Crystal & Space group & System & Functional & Remark & Result \\
\hline
InAlP$_{2}$, P-4m2 phase, with 1.56% of P replaced by Ge (3.4 × 10^20 cm^-3) & - & ordered-alloy model without spin-orbit coupling, periodic arrangement of neutral dopant atoms, undoped bulk r2SCAN cell dimensions & LAK on r2SCAN geometries & not checked against measurements & dopant scattering potential for holes (rms matrix element times cell volume, between states 0.48 Å⁻¹ apart and 0.17 eV from the band edge) 220 eV Å³ \\
a-InGaO (In:Ga = 1:1) & - & O atom (neighbours Ga at 1.87 Å (which has 4 O), Ga at 1.99 Å (5 O), In at 2.06 Å (4 O); 3.91 Å from the defect) at an O vacancy (charge 0; the missing O was bonded to 3 Ga; nearest metals Ga at 1.4 Å, Ga at 1.9 Å, Ga at 2.3 Å, In at 3.4 Å and Ga at 3.7 Å) & LAK with a full core hole on r2SCAN geometries & such values missed their lab check; a learned potential made the glass & shift of the onset of the O K-edge absorption (relative to the same atom without the defect) -0.41 eV; shift of the centroid of the O K-edge absorption (relative to the same atom without the defect) 0.32 eV \\
InGaZnO$_{4}$ (space group R3m) with 6.25% B substitution on the Zn sublattice (7.7×10²⁰ cm⁻³) & - & crystal with separate Ga and Zn layers, neutral dopants in a periodic supercell, undoped r2SCAN lattice parameters, C$_{s}$ site symmetry, without SOC & LAK on r2SCAN geometries & not checked against measurements; another form is close in energy, and other methods may prefer it & number of free electrons per dopant 1 \\
gaseous SnCl3(OtBu) & - & name: (tert-butoxo)trichlorotin & binary-encounter-Bethe (BEB) theory on G0W0 levels//ωB97X-D3(BJ) & not checked against measurements & total electron-impact ionization cross section at 12 eV 0.163 Å²; total electron-impact ionization cross section at 15 eV 2.79 Å²; total electron-impact ionization cross section at 20 eV 8.97 Å²; total electron-impact ionization cross section at 30 eV 17.7 Å²; total electron-impact ionization cross section at 50 eV 24.7 Å²; total electron-impact ionization cross section at 70 eV 26.1 Å² \\
protolysis reaction VCl4(g) + (CH3)2NNH2(g) → V(CH3N(CH3)NH)Cl3(g) + HCl(g) & - & - & PBE0-D3(BJ)//ωB97X-D3(BJ) & the same calculation in ωB97M-V missed its lab check on transition metals' reaction enthalpies & reaction enthalpy at 298 K -39.7 kJ/mol \\
germanium & Fd$\bar{3}$m & ordered alloy with Si substituting for 1 of 16 Ge atoms, charge-neutral Ge$_{15}$Si cell with F$\bar{4}$3m symmetry, sheared on the (111) plane in the [11$\bar{2}$] direction, remaining stresses relaxed to zero & r2SCAN & - & shortest Ge-Ge distance (among the unstrained crystal's neighbours, at the highest stress) 2.44 Å; longest Ge-Ge distance (among the unstrained crystal's neighbours, at the highest stress) 2.54 Å; shortest Ge-Si distance (among the unstrained crystal's neighbours, at the highest stress) 2.4 Å; longest Ge-Si distance (among the unstrained crystal's neighbours, at the highest stress) 2.47 Å \\
gas-phase dissociative electron attachment e⁻ + SbCl2(OiPr) → SbCl(OiPr) + Cl⁻ & - & - & B2GP-PLYP-D3(BJ)//ωB97X-D3(BJ) & not checked against measurements & thermochemical threshold energy at 0 K 0.02 eV \\
non-crystalline In–Ga–Zn oxide with [In]:[Ga]:[Zn] = 1:1:2 & - & O atom (bonded to 1 Ga and 3 Zn; 3.73 Å from the defect) at an O vacancy with one H 4.8 Å away (charge -1; as H on metal; the missing O was bonded to 1 In and 2 Zn; the metals nearest to the vacant site are In at 1.4 Å, Zn at 2.0 Å, Zn at 2.5 Å, Zn at 3.1 Å and Zn at 3.3 Å) & HSE06 on r2SCAN geometries & such values missed their lab check; a learned potential made the glass; metals trap two of the electrons, and in HSE06 such forms are almost never as stable as charge +1 & quadrupole coupling C_Q of ¹⁷O -2.43 MHz \\
Nb at an Ru site in a-Ru$_{50}$Zr$_{50}$ & - & mean across local environments, one per site & PBEsol on r2SCAN geometries & not checked against measurements; a learned potential made the glass & substitution energy (against bulk Nb and bulk Ru) 0.99 eV \\
wurtzite zinc(II) oxide & P6$_{3}$mc & gold atom occupying a zinc lattice site, q = +1, Au relaxed off-site, no electron–phonon scattering, defect density 1e20 cm⁻³, isotropic average & PBEsol (partly with r2SCAN force constants) + T-matrix and Boltzmann transport & the same calculation in r2SCAN missed its lab check on dopants that give free carriers; the defect's scattering is probably a little low; sensitive to a small gap between the defect's levels & lattice thermal conductivity at 200 K 35.9 W/(m K); lattice thermal conductivity at 400 K 19.7 W/(m K); lattice thermal conductivity at 600 K 13.4 W/(m K) \\
aqueous conversion of [Ru(C3H3O4)(H2O)4]⁺ (octahedral, singlet, ligand bound by 2 carboxyl O, protonated at carboxyl O) to [Ru(C3H3O4)(H2O)5]⁺ (octahedral, singlet, ligand bound by 1 carboxyl O, protonated at carboxyl O) & - & balanced by liquid water; ligand, in any protonation state: malonate & ωB97M-V/SMD//B3LYP-D4 with no outer waters & not checked against measurements & standard Gibbs energy change at 25 °C 5.1 kJ/mol \\
amorphous In-Ga-Zn oxide (In:Ga:Zn = 3:1:1) & - & O atom (of a hydroxyl; neighbours In at 2.18 Å (which has 6 O), In at 2.23 Å (5 O), In at 2.32 Å (5 O); H at 0.998 Å; 1.0 Å from the defect) at interstitial H (charge +1; as a hydroxyl; nearest metals In at 2.6 Å, Ga at 2.7 Å, In at 2.7 Å, In at 2.9 Å and In at 3.0 Å) & HSE06 ΔSCF on r2SCAN geometries & a learned potential made the glass; without the cell's charged background, about 0.2 eV higher per unit of positive charge & core-level O 1s binding-energy shift (relative to its element's mean in the defect-free film) 1.74 eV \\
trinickel silicide & Pm$\bar{3}$m & bismuth atom occupying a nickel lattice site & r2SCAN & not checked against measurements & solution energy (against bulk Bi and bulk Ni) 4.36 eV \\
divanadium nitride & P$\bar{3}$1m & osmium diffusion by exchange with a vacancy, on the V sublattice, in a pair with one V vacancy & PBEsol on r2SCAN geometries & not checked against measurements & solute-vacancy binding energy (positive if they attract) 0.53 eV \\
uncovered (111) face of CoSi$_{2}$ with a terminal silicon–cobalt–silicon trilayer & - & Cl atom (bonded to P; one of 3 alike) of intact adsorbed PCl3, adsorption density 0.91 nm⁻² & r2SCAN on r2SCAN+rVV10 geometries & at best metastable, as a reacted form is lower & Bader charge of Cl (ground state) -0.54 e; Bader charge of Cl (with the core hole, counting its charge) 0.02 e; adsorbate's gain of Bader electrons with the core hole (which overstates the charge transfer) 0.67 \\
V_O–H pair near the Al$_{2}$SiO$_{5}$/GaN(0001) heterointerface & - & a-Al$_{2}$SiO$_{5}$/GaN(000$\bar{1}$) N-face, interface 2, 1.1 Å into the a-Al$_{2}$SiO$_{5}$ & r2SCAN & one site in one model; a lower structure may be missing; the passivant doesn't stay bonded at the defect; includes a wider rearrangement of the stack; its depth differs with its charge; not checked against measurements & binding energy (positive if bound) relative to interstitial H 2.8 Å into the amorphous Al2SiO5 (Fermi level at the VBM of GaN) -0.11 eV; binding energy (positive if bound) relative to interstitial H 2.8 Å into the amorphous Al2SiO5 (Fermi level at mid-gap of GaN) -0.11 eV \\
C$_{2}$H$_{5}$ adsorbed on Ir(111) with an I precoverage of 4.8 nm⁻² & - & slab area 1.03 × 10⁻¹⁴ cm² per cell & rev-vdW-DF2 & this method missed its lab check on clean surfaces & formation energy (against CH4(g) and H2(g)) 1.24 eV; change in adsorption energy from the clean surface (positive if weaker) 0.46 eV \\
α-gallium(III) nitride & - & manganese atom occupying a gallium lattice site neighboring an indium atom occupying a gallium lattice site, charge -1, spin 5/2, about Cs symmetry, nucleus: Ga with 4 N at 1.91 to 1.96 Å, 3.23 Å from the atom with the most spin, mean of 2 alike & DD-PBE0 on HSE06 geometries & the isotropic part lacks core polarization & isotropic ⁶⁹Ga hyperfine coupling a 9.56 MHz; axial ⁶⁹Ga hyperfine coupling b (A∥ = a + 2b) 0.63 MHz \\
a bilayer of GaSe-type GaInS2 (S-In-Ga-S from the bottom) on ZrS2 sliding from AbC AccA to AbC BaaB stacking & - & sites lettered from the bottom, anions in capitals, strained to a common lattice & LDA & not checked against measurements; the LDA lacks long-range dispersion & interlayer binding energy (in AbC AccA stacking) 10.88 meV/Å² \\
bare Mo(110) surface & - & surface Mo atom (bonded to 10 Mo, and to 2 C and Hf of the adsorbate; 0.3 Å above the adsorbate-free surface's top heavy atom) beside intact adsorbed HfCp(NMe2)3, adsorption density 0.89 nm⁻² & RPBE ΔSCF on r2SCAN+rVV10 geometries & its lab check passed, but had no case like this; partly dissociated, with a bond stretched by over 18% & core-level Mo 3d5/2 binding energy (from the Fermi level, calibrated to one measured line) 228.01 eV; core-level Mo 3d5/2 binding-energy shift (relative to the substrate's own line) 0.11 eV \\
zinc blende gallium(III) phosphide & - & arsenic atom occupying a gallium lattice site, q = -1, S = 1/2, approximately C_3v symmetry & HSE06 & - & net spin on all the As atoms 0.31 electrons; net spin on all the Ga atoms 0.13 electrons; net spin on all the P atoms 0.56 electrons \\
the aqueous cleavage of the Si-N bond of Si(OH)3-NHSi(OH)3 (a cluster model of silicon nitride) by HO2⁻ (keeping its O-O bond) & - & 3 further explicit waters, etchant at 1 mol/L, associative path & B3LYP-D4/C-PCM & this method missed its lab check; ωB97M-V's Si-N barriers are far below those from measured etch rates & Gibbs energy rise at 25 °C (between the two points that set ωB97M-V's barrier) 65.7 kJ/mol \\
OsSi & Pm-3m & free-standing 1.91 nm thick (100) film, 13 atomic layers, both faces Si-terminated, 300 K, current along [010] & RPBE on rescaled r2SCAN geometries & not checked against measurements; functionals differ widely on its moments & ballistic conductance per width 16.0 G₀/nm; ballistic conductance per cross-sectional area 0.641 ×10¹⁵ S/m²; ratio to the bulk's ballistic conductance per area 1.40; ratio to the bulk's conductivity (at the same constant relaxation time) 0.763 \\
HF-induced cleavage of the Si-C bond of SiF$_{3}$-CH$_{2}$OH in water (cluster model of an as-deposited or plasma-treated low-k film) & - & 3 additional explicit water molecules, 1 M etchant, associative mechanism & ωB97M-V/C-PCM//B3LYP-D4 & this method missed its lab check & Gibbs energy barrier at 25 °C (largest rise from the reactants or any minimum reached first) 126.8 kJ/mol; log10 of the Eyring rate per bond in s⁻¹ (25 °C, 1 mol/L of etchant) -9.4 \\
hydroxylated α-cristobalite SiO$_{2}$(101) with 4.9 single silanols per nm² & - & reaction Hf-O-H* + ZrCl4 → Hf-O-ZrCl3* + HCl (next cycle's ligand exchange; following O-H* + HfCl4 → O-HfCl3* + HCl and then O-HfCl3* + H2O → O-HfCl2(OH)* + HCl and then O-HfCl2(OH)* + H2O → O-HfCl(OH)2* + HCl and then O-HfCl(OH)2* + H2O → O-Hf(OH)3* + HCl; the grafted Hf is bonded to one O and one OH of the surface), slab model with a 1.63 nm² lateral cell & RPBE//r2SCAN+rVV10 & r2SCAN+rVV10 missed its lab check on barriers; a lower path may exist & activation barrier (from the adsorbed state) 1.13 eV; overall barrier (largest rise from any state to a later one, desorption included) 1.13 eV \\
a-InGaO (In:Ga = 3:1) & - & O atom (bonded to 3 In and 1 Ga; to 1 In and 2 Ga without the defect; 1.79 Å from the defect) at an O vacancy (charge +2; the missing O was bonded to 2 In and 1 Ga; nearest metals Ga at 2.3 Å, In at 2.5 Å, In at 2.5 Å, Ga at 2.6 Å and In at 2.9 Å) & r2SCAN & such values missed their lab check; a learned potential made the glass & quadrupole coupling C_Q of ¹⁷O 3.24 MHz; field-gradient asymmetry η 0.84 \\
monoclinic ZrO2 & P21/c & Os on Zr's site, charge +3, spin 1/2, about C1 symmetry, nucleus: Os with 7 O at 1.82 to 2.20 Å, part of the defect and with the most spin & PBEsol on HSE06 geometries & transition-metal guests' couplings missed their lab check; much of the isotropic part may be the PAW potential's error; the PAW potential made test molecules' isotropic parts too large; the orbital term is left out, and may be large; the isotropic part lacks core polarization & isotropic ¹⁸⁹Os hyperfine coupling a -177 MHz \\
the reactant complex of the gas-phase abstraction Mo((CH3)3CN)2(N(CH3)2)2 + CH3 → Mo(CH3C(CH2)(CH3)N)((CH3)3CN)(N(CH3)2)2 + CH4 & - & doublet & PBE0-D3(BJ)//ωB97X-D3(BJ) & not checked against measurements & enthalpy at 298 K relative to the separated reactants -9.9 kJ/mol \\
gaseous PbO2 & - & name: lead dioxide & binary-encounter-Bethe (BEB) theory on Hartree-Fock orbitals with an ωB97M-V threshold & this method missed its lab check; too low, as an outer core shell is left out & peak total electron-impact ionization cross section 6.72 Å² \\
an N vacancy near the interface of HfO2 on GaN(0001) & - & 0.9 Å into the GaN from interface 2, the N face, (000-1), of GaN against HfO2, at a site bonded to 3 Ga + 1 Hf & HSE06 & one site in one model; a metastable level; this method missed its lab check & transition level above valence band of amorphous HfO2 (0/-1) 3.34 eV; transition level below conduction band of amorphous HfO2 (0/-1) 2.22 eV \\
gaseous ZrCp(NH2)2 & - & name: diamido(cyclopentadienyl)zirconium & binary-encounter-Bethe (BEB) theory on G0W0 levels//ωB97X-D3(BJ) & not checked against measurements & electron-impact ionization rate coefficient (Maxwellian electrons, kT = 2 eV) 2.3e-15 m³/s; electron-impact ionization rate coefficient (Maxwellian electrons, kT = 3 eV) 1.1e-14 m³/s; electron-impact ionization rate coefficient (Maxwellian electrons, kT = 5 eV) 4.8e-14 m³/s; electron-impact ionization rate coefficient (Maxwellian electrons, kT = 10 eV) 2e-13 m³/s \\
the aqueous cleavage of the Si-Si bond of Si(OH)3-Si(SiH3)(GeH3)2 (a cluster model of SiGe) by F⁻ & - & 3 further explicit waters, etchant at 1 mol/L, associative path & ωB97M-V/SMD//B3LYP-D4 & this method missed its lab check & electronic energy of the reactant complex relative to the separated reactants -60.2 kJ/mol; electronic energy of the first transition state relative to the separated reactants (Si-F forms) -48.9 kJ/mol; electronic energy of the first intermediate relative to the separated reactants (adduct) -61.6 kJ/mol; electronic energy of the second transition state relative to the separated reactants (Si-Si breaks) -54.2 kJ/mol; electronic energy of the second intermediate relative to the separated reactants (with the bond broken and a new group on the center) -85.4 kJ/mol; electronic energy of the third transition state relative to the separated reactants (H transfer) -54.8 kJ/mol \\